DFT results

DFT (LDA) predicts that BaP2O6 (space group P-31m, trigonal) (remark: doubtful) has a hole mass (harmonic mean over directions) of 8.266 m_e.

DFT (LDA) predicts that CaGaAsO (space group P63mc) has a hole mass (harmonic mean over directions) of 0.198 m_e.

DFT (r2SCAN) gives Pb5S4Se (space group R-3m, rhombohedral) (remark: doubtful) a hole mass (harmonic mean over directions) of 0.146 m_e.

DFT (r2SCAN) predicts that ScGaLi2O4 (space group I-4, tetragonal) (remark: doubtful) has a hole mass (harmonic mean over directions) of 8.581 m_e.